| Formula | System | Functional | Remark | Result |
|---|---|---|---|---|
| amorphous SiO2 with 1.4 free OH per nm² | ligand transfer O* + CCl4 → O-CCl3* + Cl*, which hands Cl to a top Si atom (originally bonded to 4 O), 1.45 nm² cell | r²SCAN+rVV10 | one patch of a glass that a learned potential made; the saddle may be that of another motion; the site is in a strained three-membered ring; the surface is metastable, as it has a lower form | ZPE(TS) − ZPE(adsorbed state) 0.02 eV; zero-point energy correction to the transition-state energy, relative to the separated reactants 0.04 eV |
| otherwise H-covered Si(001)-2×1 with rebonded SB steps | reaction GeH3SiH3(g) → GeH2SiH3* + H* (dissociative adsorption) at two neighbouring rebonded atoms at a step's foot (bare Si and bare Si), 4.73 nm² cell | r²SCAN+rVV10 | - | change in activation energy on including ZPE, with the adsorbed state as the initial state -0.01 eV; zero-point energy correction to the transition-state energy relative to the separated reactants -0.02 eV; zero-point correction to E_ads before reaction -0.01 eV; zero-point correction to ΔE_rxn, from the separated reactants to the product 0.05 eV |
| Si(001)-2x1:Cl | reaction P(SiH3)3(g) + Cl* → P(SiH3)2* + SiH3Cl(g) (exchange with a surface group; the two bonds swap partners) at a surface Ge atom next to Si, 2.36 nm² slab cell | r²SCAN+rVV10 | - | change in activation energy on including ZPE, with the adsorbed state as the initial state 0.07 eV; zero-point energy correction to the transition-state energy relative to the separated reactants 0.08 eV; zero-point correction to E_ads before reaction 0.02 eV; zero-point energy correction to the reaction energy from the separated reactants to the separated products 0.04 eV |